DFT results

| Crystal | Space group | Case | Functional | Remark | ΔEf [eV per atom] | experiment |
|---|---|---|---|---|---|---|
| In3SbAs2 | Cmc21 | - | MACE-MPA-0 (machine-learned potential) | - | -0.2 | - |
| Li₄Zn₄AsP₃ | P4̄3m, No. 215 | - | GGA-PBE | - | -0.6 | - |
| AlB2-type NbB2 | P6/mmm | - | GGA-PBEsol | - | -0.8 | formation enthalpy = -59 kcal/mol (298 K) |
| GaInO₃ | R3̄, No. 148 | - | PBE+D4 | doubtful: it includes the strain energy of another functional's geometry | -1.8 | - |
| InGaPSb | Pmc2₁, No. 26 | - | r2SCAN+D3(BJ) | doubtful: it includes the strain energy of another functional's geometry | -0.3 | - |
| MgGeO3 | R32 | - | r2SCAN meta-GGA | - | -2.3 | MgGeO3 (phase not stated): formation enthalpy = -1208.3 kJ/mol (298 K) |
| Hf₄C₃N | R3̄m, No. 166 | - | GGA-PBE | - | -1.2 | - |
| Sn₂SiGeSe₈ | - | 2D sheet | PET-OMAD-S (machine-learned potential) | - | -0.3 | - |